Simulation summary

We ran HSE06 hybrid DFT on the (010) surface of Ba2GeBi2 (C2/m) (6.9 Å film) and found that its calculated energy band gap is 0.5 eV.

When Mn5BeTe6 (Cm) is calculated with SCAN+rVV10 (remark: not the ground state), the calculated energy band gap is 0.7 eV.